{"formula": "orthorhombic Rh₈ZrSb₂", "sg": "Immm, No. 71", "case": "neutral Zrᵢ, 33 atoms per supercell", "xc": "DFT (PBEsol)", "remark": "doubtful: the average over energy may be far from the value at the Fermi level itself, and can even change the other way", "density of states N(E) averaged over approximately EF ± 0.4 eV [states/eV per atom]": 0.745}